First-principles data

## Al₂In₃P₃Sb₂ in Cm, Sb_{Al}⁰ center (next to 4 P), 30-atom cell, from the pure elements
r2SCAN results
formation energy: 1.8 eV

## Zn₆Mg₆Ca in P6/mmm
optB88-vdW results
remark: doubtful: it includes the strain energy of another functional's geometry
E_form: -0.2 eV/atom

## MnCd₄S₄Se (100) in I4̄, 9.2 Å film
PBEsol results
magnetization M: 0.5 Bohr magnetons per atom

## PbPd₆ScGe in P6̄
HSE06 results
N(E) within ~0.4 eV of E_F: 0.225 states/eV per atom
VRH shear modulus G: 39.28 GPa
modulus of elasticity (Hill average): 107.2 GPa
highest Gamma-point phonon wavenumber of the calculated cell: 245.6 cm-1
alloy formation enthalpy from the P6̄2m parent compounds ScPd₆Ge₂ and ScPd₆Pb₂: 12.81 meV per atom
Poisson's ratio from the Hill-averaged bulk and shear moduli: 0.365

## Al₃CuAu₂Hf₃ in P6̄2m
PBEsol results
lowest zone-center optical phonon frequency (negative if imaginary): 93.26 cm-1

## Mg₂SrP₂ (112̄0) in P3̄m1, 12.8 Å film
HSE06 results
E_vac − E_VBM: 4.7 eV

## Sn₄PbSe₅ (100) in C2/m, 18.3 Å film
PBEsol results
remark: doubtful: the cells may differ in a second way, such as a distortion that only some of them made, so their differences needn't come from the stated change
electron work function: 4.5 eV

## HfVBr6 in P-31m, S substituting for Br, 1 in 18
rev-vdW-DF2 results
net spin magnetic moment per cell: 7.997 μ_B
largest atomic spin magnetic moment: 2.433 μ_B

## GaPtBa₂ (112̄0) in R3m, 6.7 Å film
HISS results
remark: doubtful: it includes the strain energy of another functional's geometry
surface energy per unit area: 0.5 J/m²

## LaTiAlGe2 in I-4m2, (100) surface, 4.1 Å film
r2SCAN results
E_vac − E_VBM: 4.5 eV

## Mo₂Sb₃ (100) in C2/m, 17.8 Å film
PBEsol results
electron work function: 4.8 eV

## SnZnRh₄Sc₂ (101̄0) in R3̄m, 5.1 Å film
PBEsol results
N(E) within ~0.2 eV of E_F: 0.558 states/eV per atom